Simulation summary

Crystal  Symmetry  Theory  Electronic density of states near the Fermi level (within about 0.2 eV) [states/eV per atom]
oP10-FeB4  -  MS2  0.325
Ni2AgAl5  Imm2  r²SCAN  0.393